Computed values

PtSeTe (No. 156), bromine on the selenium site, substituted fraction x = 1/9 / r2SCAN+rVV10 / density of states within about 0.4 eV of the Fermi energy 0.324 states/eV per atom
NbMoSe4, Ga substituting for Nb in a sheet, 16.7% Ga / DFT (PBE) (remark: doubtful) / density of states within about 0.4 eV of the Fermi energy 0.479 states/eV per atom
ordered PtSSe0.5Te0.5 (No. 156), gallium on the platinum site (next to 3 S and 3 Te), x_Ga = 12.5% / rev-vdW-DF2 (remark: doubtful: the average over energy may be far from the value at the Fermi level itself, and can even change the other way) / density of states within about 0.4 eV of the Fermi energy 0.271 states/eV per atom
InAuSe2 (No. 160) / DFT (PBE) / density of states within about 0.4 eV of the Fermi energy 0.219 states/eV per atom
V2In2O3S3 (No. 5) / DFT (PBEsol) / density of states within about 0.4 eV of the Fermi energy 0.410 states/eV per atom / spin polarization around the Fermi energy 77.72 % / maximum site-projected spin moment 1.750 Bohr magnetons
orthorhombic Co2Si, iron on the cobalt site (site 1 of 2), substituted fraction x = 1/16 / DFT (PBEsol) / density of states within about 0.4 eV of the Fermi energy 1.019 states/eV per atom / spin polarization around the Fermi energy -2.06 % / net μ_spin per cell 1.913 Bohr magnetons / maximum site-projected spin moment 0.230 Bohr magnetons
NbAsP (No. 12) / DFT (r2SCAN) / density of states within about 0.4 eV of the Fermi energy 0.133 states/eV per atom
SnHgMg6 (No. 123), zinc on the tin site, substituted fraction x = 1/4 / DFT (PBE) / density of states within about 0.4 eV of the Fermi energy 0.397 states/eV per atom